First-principles data

ferroelectric TaLiO3, substitutional Fe on the Li site, 1 in 8 by PBEsol -> net spin magnetic moment per cell 3 Bohr magnetons, largest single-site spin moment (m_max) 3.053 Bohr magnetons
MoW3S4Se2Te2 in P3m1, No. 156, substitutional P on the S site (site 4 of 4), 1 in 16 by HSE06+D3(BJ) (remark: doubtful) -> net spin magnetic moment per cell 0.500 Bohr magnetons, largest single-site spin moment (m_max) 0.069 Bohr magnetons
FrMnF3 in Pm-3m, Cr substituting for Mn, 1 in 6 by r²SCAN+rVV10 -> net spin magnetic moment per cell 1 Bohr magnetons, largest single-site spin moment (m_max) 4.404 Bohr magnetons
CdCs3H5 in I4/mcm, No. 140, substitutional Cu on the Cd site, 1 in 4 by r²SCAN+rVV10 -> net spin magnetic moment per cell 0.964 Bohr magnetons, largest single-site spin moment (m_max) 0.364 Bohr magnetons
AlY3O6 in R-3, No. 148, neutral Li at an interstitial site, 40-atom cell by BLYP (remark: doubtful) -> net spin magnetic moment per cell 0.001 Bohr magnetons, largest single-site spin moment (m_max) 0.000 Bohr magnetons
Y2LuScO6 in P-6m2, N substituting for O (next to 3 Lu), 1 in 18 by GAM -> net spin magnetic moment per cell 1.001 Bohr magnetons, largest single-site spin moment (m_max) 0.516 Bohr magnetons
Hf2PtS6 in P-3m1, I substituting for S (site 3 of 3), 1 in 24 by optB86b-vdW (remark: doubtful) -> net spin magnetic moment per cell 0.001 Bohr magnetons, largest single-site spin moment (m_max) 0.000 Bohr magnetons
TiN3Cl3 in P-1, No. 2, substitutional Te on the Cl site (site 2 of 3), 1 in 12 by LDA -> net spin magnetic moment per cell 1 Bohr magnetons, largest single-site spin moment (m_max) 0.960 Bohr magnetons
CsRbY2Se4 in P-6m2, neutral Se vacancy (site 2 of 2), 32-atom cell by LDA -> net spin magnetic moment per cell 0.000 Bohr magnetons, largest single-site spin moment (m_max) 0.000 Bohr magnetons
scheelite-type MoSrO4 in I4_1/a, No. 88, substitutional Hf on the Sr site, 1 in 4 by AM05 (remark: doubtful: the moment doesn't fit the electron count, so bands are partly filled on this k-mesh) -> net spin magnetic moment per cell 0.919 Bohr magnetons, largest single-site spin moment (m_max) 0.480 Bohr magnetons
CaH12O6Cl2 in P321, neutral H interstitial, 42-atom cell by PBEsol (remark: doubtful: the cell's symmetry or starting geometry may have kept it from a lower structure) -> net spin magnetic moment per cell 0.331 Bohr magnetons, largest single-site spin moment (m_max) 0.007 Bohr magnetons
CaRbH2F in P4/mmm, No. 123, substitutional Ba on the Rb site, 1 in 6 by PBEsol (remark: doubtful) -> net spin magnetic moment per cell 0.329 Bohr magnetons, largest single-site spin moment (m_max) 0.006 Bohr magnetons
KLaTi2O6 in P4/mmm, N substituting for O (site 2 of 3), 4.17% N by PBEsol (remark: doubtful: the cell isn't fully relaxed) -> net spin magnetic moment per cell 1 Bohr magnetons, largest single-site spin moment (m_max) 0.394 Bohr magnetons
GaInCdO4 in Cm, No. 8, substitutional Ag on the Cd site, 1 in 4 by r²SCAN -> net spin magnetic moment per cell 1 Bohr magnetons, largest single-site spin moment (m_max) 0.460 Bohr magnetons
Zn4CdTe5 in Cm, No. 8, neutral vacancy on the Zn sublattice (site 4 of 4), 30-atom cell by r²SCAN (remark: doubtful: the moment doesn't fit the electron count, so bands are partly filled on this k-mesh) -> net spin magnetic moment per cell 0.731 Bohr magnetons, largest single-site spin moment (m_max) 0.073 Bohr magnetons
In2LaKCl6 in R3, No. 146, neutral vacancy on the Cl sublattice (site 1 of 2), 30-atom cell by LDA -> net spin magnetic moment per cell 1 Bohr magnetons, largest single-site spin moment (m_max) 0.407 Bohr magnetons
plumboselite (Pb3SeO5) in Cmc21, Sb substituting for Se, 1 in 4 by MS-PBEl -> net spin magnetic moment per cell 1 Bohr magnetons, largest single-site spin moment (m_max) 0.188 Bohr magnetons
orthorhombic CuGeO3, substitutional H on the O site (3-fold site), 1 in 18 by rVV10 (remark: not the ground state) -> net spin magnetic moment per cell 5 Bohr magnetons, largest single-site spin moment (m_max) 0.642 Bohr magnetons
monoclinic TaInO4, substitutional Y on the Ta site, 1 in 4 by PBEsol -> net spin magnetic moment per cell 2 Bohr magnetons, largest single-site spin moment (m_max) 0.310 Bohr magnetons
Zn2Cr3AlSe8 in R-3m, neutral Se vacancy (next to 1 Al, 2 Cr and 1 Zn), 28-atom cell by PBEsol (remark: doubtful: the moment doesn't fit the electron count, so bands are partly filled on this k-mesh) -> net spin magnetic moment per cell 19.46 Bohr magnetons, largest single-site spin moment (m_max) 3.180 Bohr magnetons
NbYO4 in P2/c, No. 13, neutral Nb-on-Y antisite defect, 24-atom cell by r²SCAN+rVV10 -> net spin magnetic moment per cell 2 Bohr magnetons, largest single-site spin moment (m_max) 0.623 Bohr magnetons
Pt4SnS10 in P-1, No. 2, substitutional Fe on the Pt site (site 2 of 2), 1 in 8 by PBEsol+SOC -> net spin magnetic moment per cell 1.969 Bohr magnetons, largest single-site spin moment (m_max) 1.768 Bohr magnetons, magnitude of the largest atomic orbital magnetic moment 0.155 Bohr magnetons
MoCs2OCl5 in I4mm, No. 107, substitutional F on the O site, 1 in 4 by PBEsol -> net spin magnetic moment per cell 5 Bohr magnetons, largest single-site spin moment (m_max) 1.099 Bohr magnetons
Ti2GeO6 in C2/c, Al substituting for Ge, 1 in 4 by r²SCAN -> net spin magnetic moment per cell 1 Bohr magnetons, largest single-site spin moment (m_max) 0.185 Bohr magnetons